First-principles data

According to the study of adsorption in HSE06+D4 (starting from r²SCAN's structures), the (100) face of ordered GaAs0.25P0.75 (P-43m) has a CO adsorption energy (HSE06+D4) of -0.44 eV.